First-principles data

formula, symmetry, case, method, result
AgK5O2Se, "P4/mmm, tetragonal", same cell size and shape as K5AgO2Po, DFT (r2SCAN), K_0 18 GPa
HgTe, P-3m1, -, r²SCAN+D3(BJ), density of electronic states g(E) within roughly 0.2 eV on either side of the Fermi level 0.105 states/eV per atom